Compound; Symmetry; Case; Functional; Remark; Result
In-Ga-Zn oxide (amorphous, 3:2:1 metal atomic ratio); -; "O atom (bonded to 3 Ga; 2.99 Å from the defect) at an O vacancy holding one H (charge -1; as H on metal; the missing O was bonded to 2 In and 1 Ga; nearest metals Ga at 1.7 Å, In at 1.8 Å, In at 2.2 Å, Ga at 3.1 Å and Ga at 3.4 Å)"; LAK on r2SCAN geometries; "such values missed their lab check; a learned potential made the glass; it may ionize in a larger cell; metals trap two of the electrons, and in HSE06 such forms are almost never as stable as charge +1"; quadrupole coupling C_Q of ¹⁷O 4.59 MHz
Ru2Al3; I4/mmm; disorder due to antisite defects, long-range order parameter 0.00, where 1 is ordered and 0 random, begun with parallel moments; DFT-PBEsol; "the lattice partly rebuilt itself on relaxing; a cell changed shape, which a film might not allow; relaxed without spin"; "density of states at the Fermi level 0.54 states/(eV atom); energy above the perfect crystal 0.320 eV/atom"
single Ru adatom at an A step (with a square microfacet) of Pd(111); -; -; DFT-PBEsol; "the same calculation in r2SCAN+rVV10 missed its lab check on barriers; the adatom is metastable, as it's lower once it enters or rearranges the surface"; "hopping barrier on the upper terrace 0.054 eV; hopping barrier along the step's foot 0.727 eV; barrier for descending the step by a hop, from its upper edge 0.758 eV; Ehrlich-Schwoebel barrier by a hop (descent saddle less terrace saddle) 0.747 eV; barrier for descending the step by exchange, from its upper edge 0.007 eV; Ehrlich-Schwoebel barrier by exchange (descent saddle less terrace saddle) -0.005 eV"
bare Ru(0001); -; "band of the C-C stretch of CH bonded to two C and Ru (mixed with the C-C stretch of CH bonded to two C; the lower in wavenumber of 2 such; one mode per cell) at the reacting site before the step C5H5* + H* → CpH (earlier: CpH dissociates at a bond to H), 1.0 nm² cell"; rev-vdW-DF2; such values missed their lab check in r2SCAN+rVV10; harmonic wavenumber 989 cm-1
reaction 5 MoH2Cp2(g) + 3 SiHCl3(g) + 3 H2(g) → Mo5Si3(s) + 10 CpH(g) + 9 HCl(g); -; -; r2SCAN+rVV10//rev-vdW-DF2; this method missed its lab check, putting depositions too far uphill; "electronic reaction energy 5.53 eV; reaction free energy with each gas at 1 bar (200 °C) -0.44 eV; reaction free energy with each gas at 1 bar (300 °C) -1.75 eV; reaction free energy with each gas at 1 bar (400 °C) -3.02 eV"
amorphous In2O3; -; "O atom (bonded to 3 In; 2.68 Å from the defect) at an O vacancy holding two H (charge 0; as two H on metals; the missing O was bonded to 4 In; nearest metals In at 2.1 Å, In at 2.2 Å, In at 2.4 Å, In at 2.9 Å and In at 3.9 Å)"; DFT (r2SCAN); "not checked against measurements; a learned potential made the glass; with the core hole its sign may differ"; "initial-state O 1s binding-energy shift (relative to its element's mean in the defect-free film) 0.04 eV; initial-state O 1s binding-energy shift (relative to the same atom without the defect) -0.29 eV"
In-Ga-Zn oxide (amorphous, 1:4:1 metal atomic ratio); -; "O atom (bonded to 3 Ga and 1 Zn; 3.47 Å from the defect) at an O vacancy (charge 0; the missing O was bonded to 1 In, 1 Ga and 2 Zn; nearest metals Zn at 1.7 Å, In at 1.7 Å, Zn at 1.8 Å, Ga at 2.4 Å and Ga at 3.6 Å)"; HSE06 on r2SCAN geometries; "such values missed their lab check; a learned potential made the glass"; quadrupole coupling C_Q of ¹⁷O -3.13 MHz
In interstitial near the amorphous HfO2/amorphous In3GaZn2O8 interface; -; 0.7 Å into the amorphous In3GaZn2O8 from interface 1, bonded to 5 O at charge +3, bonded to 1 Hf + 3 O + 1 Zn at charge +1; HISS; "one site in one model; the glass itself may hold the carrier; the same calculation in HSE06 missed its lab check"; transition level above valence band of amorphous In3GaZn2O8 (+3/+1) 2.91 eV